## tetragonal NH4InCl4 (I41/a)
r²SCAN+rVV10 results
electron effective mass in the ab plane: 0.62 mₑ
me*[001]: 0.65 mₑ